tetragonal Co₄Fe₃Zn (space group P4/mmm, tetragonal) was studied in r²SCAN, where its formation enthalpy equals -0.1 eV per atom.
rhombohedral C₂SnTa₂Zr (space group R-3m, rhombohedral) was studied in PBEsol, where its formation enthalpy equals -0.7 eV per atom.
hexagonal KNb₂PS₂ (space group P6₃/mmc, hexagonal) was studied in r²SCAN, where its formation enthalpy equals -1.3 eV per atom.
Within r²SCAN, monoclinic CaGa₂O₆Si (space group P2₁/c, monoclinic) is found to have a formation enthalpy of -2.7 eV per atom.
tetragonal Ba₄Bi₄HfK₄O₂₄Sn₃ (space group I-42m, tetragonal) was studied in r²SCAN, where its formation enthalpy equals -2.0 eV per atom.
Within r2SCAN+rVV10, rhombohedral HgSe₁₈Sn₉ (space group R3m, rhombohedral) is found to have a formation enthalpy of -0.4 eV per atom.
tetragonal NiPdSi (space group P4/nmm, tetragonal) was studied in r²SCAN, where its formation enthalpy equals -0.6 eV per atom.
monoclinic CoNi₃Te₈ (space group C2/m, monoclinic) was studied in r²SCAN, where its formation enthalpy equals -0.2 eV per atom.
Ge2Nb7N6 (space group P-6m2) was studied in r²SCAN, where its formation enthalpy equals -1.0 eV per atom.
Within r2SCAN+rVV10, rhombohedral GaScTe₃ (space group R3m, rhombohedral) is found to have a formation enthalpy of -0.9 eV per atom.
Within r²SCAN, triclinic CrN₃₃O₁₅Zr₃₁ (space group P1, triclinic) is found to have a formation enthalpy of -2.3 eV per atom.
hexagonal B₂PbTi₂ (space group P-6m2, hexagonal) was studied in PBEsol, where its formation enthalpy equals -0.7 eV per atom.
Within r²SCAN, CuTi35N36 (space group P4/mmm) is found to have a formation enthalpy of -1.9 eV per atom.
CuAu-ordered InGaP2 (space group P-4m2) was studied in r2SCANh, where its formation enthalpy equals -0.4 eV per atom.
Cs20Na2Cu8TiNb8MoTe40 (space group C2) was studied in r2SCAN+rVV10, where its formation enthalpy equals -0.8 eV per atom.
Within r²SCAN, hexagonal BCo₄Y (space group P6/mmm, hexagonal) is found to have a formation enthalpy of -0.2 eV per atom.
Within r²SCAN, Ti3TcRu2 (space group Cmmm) is found to have a formation enthalpy of -0.8 eV per atom.
Within r²SCAN, trigonal N₄Sn₂Zr₅ (space group P-3m1, trigonal) is found to have a formation enthalpy of -1.4 eV per atom.
Within r2SCAN+rVV10, rhombohedral LiMgNaSe₄Sn₂ (space group R3m, rhombohedral) is found to have a formation enthalpy of -1.0 eV per atom.
monoclinic BCu₄Ga₃Te₈ (space group C2, monoclinic) was studied in r2SCAN+rVV10, where its formation enthalpy equals -0.2 eV per atom.
Within r2SCAN+rVV10, orthorhombic AlCu₃Rb₂S₄ (space group Ibam, orthorhombic) is found to have a formation enthalpy of -1.0 eV per atom.
monoclinic N₄Nd₃Ta (space group C2/c, monoclinic) was studied in r²SCAN, where its formation enthalpy equals -1.5 eV per atom.
tetragonal As₄Ca₄Sn (space group P-42₁c, tetragonal) was studied in r²SCAN, where its formation enthalpy equals -1.1 eV per atom.
Within r²SCAN, B27 titanium monosilicide is found to have a formation enthalpy of -0.8 eV per atom. As measured, it has a formation enthalpy of -39.2 kcal/mol, or -0.85 eV/atom (298 K).
hexagonal Hf₃N₆Na₂Sc₆ (space group P6₃/mmc, hexagonal) was studied in r2SCAN+rVV10, where its formation enthalpy equals -1.5 eV per atom.
Mo15N16 (space group Cm) was studied in r²SCAN, where its formation enthalpy equals -0.5 eV per atom.
triclinic Al₇InLu₇O₂₄Y (space group P-1, triclinic) was studied in PBE0, where its formation enthalpy equals -3.3 eV per atom.
Within r²SCAN, monoclinic B₈N₈O₆Ti₃ (space group P2₁, monoclinic) is found to have a formation enthalpy of -2.0 eV per atom.
Within r²SCAN, rhombohedral B₂InO₆Rh (space group R-3, rhombohedral) is found to have a formation enthalpy of -2.0 eV per atom.
Within r2SCAN+rVV10, monoclinic C₅Mg₃Mn₂N₁₀ (space group C2/m, monoclinic) is found to have a formation enthalpy of -0.6 eV per atom.
triclinic Fe₈Mn₈Si₁₅ (space group P1, triclinic) (spin polarization neglected) was studied in r²SCAN, where its formation enthalpy equals -0.1 eV per atom.
triclinic Pb₃Te₇W₂ (space group P1, triclinic) was studied in r2SCAN+rVV10, where its formation enthalpy equals -0.2 eV per atom.